Calculated properties

Q: What does r2SCAN+rVV10, from the optical spectrum give for tetragonal Ca₄In₂N (space group I4₁/amd, tetragonal)?
A: The plasma energy of the free electrons is 2.60 eV.

Q: What does DFT (PBE) give for orthorhombic Ti₃MoC₄ (space group Pmmm, orthorhombic)?
A: The theoretical band gap is 0.00 eV.

Task: estimate the r2SCAN meta-GGA result for rhombohedral KPd₃Bi₄ (space group R3̄m, rhombohedral).
Answer: volume 27.0 Å³/atom

Q: What does PBEsol with the coupling to phonons give for orthorhombic MgAl₂ (space group Immm, orthorhombic)?
A: The Sommerfeld coefficient γ is 4.29 mJ/(mol K²).

Task: estimate the r2SCAN+rVV10 result for rhombohedral Rb₂BiSe₆ (space group R3̄, rhombohedral).
Answer: formation energy -0.60 eV/atom

Task: estimate the a learned potential, quasi-harmonic to first order, on a structure that the potential relaxed and DFT didn't result for orthorhombic Hf₂Os₃Al₉ (space group Cmcm, orthorhombic).
Answer: thermal expansion along c at 300 K by a learned potential 4.4 10⁻⁶/K

Task: estimate the r2SCAN+rVV10 result for tetragonal SrPbI (space group P4/nmm, tetragonal).
Answer: density 6.62 g/cm³, energy above competing phases 61 meV/atom, cohesive energy 3.35 eV/atom and states at Fermi level 0.36 per eV per atom

Q: What does HSE06 hybrid DFT give for cubic CaPa₂N₄ (space group Fd3̄m, cubic)?
A: The theoretical band gap is 3.52 eV.